PBEsol gives Mg₅Hf₃ (#123) a minimum optical phonon frequency ω_min at the Γ point (imaginary modes negative) of 61.93 1/cm.
HSE06 predicts that the (10-10) surface of MgZn5Se4Te2 (P31m) (12.4 Å film) has an EA of 3.4 eV.